Task: estimate the DFT-r2SCAN result for C-site Ir (IrC) in 4H-silicon carbide (on the 2a site with 4 Si neighbours at a mean 1.89 Å) (remark: this charge state isn't settled).
Answer: iridium Bader net charge at a total defect charge of +1 -2.29 e and iridium Bader net charge at a total defect charge of -1 -2.26 e

Q: What does DFT-r2SCAN give for Ir on Si's site in β-Si3N4 (space group P63/m)?
A: The iridium Bader net charge at a total defect charge of +2 is 1.57 e, the iridium Bader net charge at a total defect charge of +1 is 1.46 e, the iridium Bader net charge at a total defect charge of 0 is 1.26 e, the iridium Bader net charge at a total defect charge of -3 is -0.45 e, the iridium Bader net charge at a total defect charge of -4 is -0.72 e and the iridium Bader net charge at a total defect charge of -5 is -0.80 e.